{"compound": "Al6P5N", "space_group": "P31m", "system": "under biaxial strain of +1.2% in the (0001) plane", "method": "GGA-PBEsol", "E_strained − E_unstrained [meV/atom]": 3.396, "mean in-plane stress σ∥ (positive = tensile) [GPa]": 2.474}
{"compound": "ordered ZnS0.875Se0.125", "space_group": "Pm", "system": "uniaxial [010] strain of +1.5%", "method": "PET-MAD-S 1.6+D3(BJ) (machine-learned potential)", "E_strained − E_unstrained [meV/atom]": 1.113, "uniaxial stress (+ tensile, − compressive) [GPa]": 1.263}
{"compound": "ordered Cd0.5Hg0.5S0.5Te0.5", "space_group": "P3m1", "system": "uniaxial [0001] strain of +1%", "method": "r²SCAN+SOC", "E_strained − E_unstrained [meV/atom]": 0.573, "uniaxial stress (+ tensile, − compressive) [GPa]": 0.620}
{"compound": "Ga4Al2SbPAs4", "space_group": "C2", "system": "(001) biaxial strain, ε∥ = +2%, ε⊥ = 0", "method": "GFN1-xTB (tight binding)", "E_strained − E_unstrained [meV/atom]": 7.547, "mean in-plane stress σ∥ (positive = tensile) [GPa]": 2.429}
{"compound": "InAlAsBi", "space_group": "Pmm2", "system": "under biaxial strain of -3% in the (100) plane", "method": "GGA-PBEsol", "E_strained − E_unstrained [meV/atom]": 16.09, "mean in-plane stress σ∥ (positive = tensile) [GPa]": -2.862}
{"compound": "NaBiS2", "space_group": "R-3m", "system": "under biaxial strain of +0.75% in the (0001) plane", "method": "GGA-PBE", "E_strained − E_unstrained [meV/atom]": 0.737, "mean in-plane stress σ∥ (positive = tensile) [GPa]": 0.679}
{"compound": "ordered Sn0.5GeSi1.5N4", "space_group": "Pm", "system": "(010) biaxial strain, ε∥ = +2.4%, ε⊥ = 0", "method": "r²SCAN", "E_strained − E_unstrained [meV/atom]": 18.59, "mean in-plane stress σ∥ (positive = tensile) [GPa]": 10.15}
{"compound": "Co", "space_group": "Fm-3m", "system": "uniaxial [110] strain of -1%", "method": "PET-OMat-S (machine-learned potential)", "E_strained − E_unstrained [meV/atom]": 0.908, "uniaxial stress (+ tensile, − compressive) [GPa]": -2.722}
{"compound": "ordered Ta0.5Nb0.5C", "space_group": "P4/mmm", "system": "uniaxial [110] strain of -0.75%", "method": "PET-OMat-S (machine-learned potential)", "E_strained − E_unstrained [meV/atom]": 1.151, "uniaxial stress (+ tensile, − compressive) [GPa]": -4.416}
{"compound": "ordered Ta0.5Nb0.5MoCo4", "space_group": "P3m1", "system": "+2% [1-100] uniaxial strain, lateral dimensions fixed", "method": "MACE-MPA-0 (machine-learned potential)", "E_strained − E_unstrained [meV/atom]": 5.218, "uniaxial stress (+ tensile, − compressive) [GPa]": 6.577}
{"compound": "RbCuTe", "space_group": "P4/nmm", "system": "under biaxial strain of +1% in the (001) plane", "method": "PET-OMAD-S (machine-learned potential)", "E_strained − E_unstrained [meV/atom]": 0.903, "mean in-plane stress σ∥ (positive = tensile) [GPa]": 0.471}
{"compound": "Zn3InAlO6", "space_group": "R3m", "system": "under biaxial strain of +2% in the (0001) plane", "method": "GGA-PBE", "E_strained − E_unstrained [meV/atom]": 6.843, "mean in-plane stress σ∥ (positive = tensile) [GPa]": 4.516}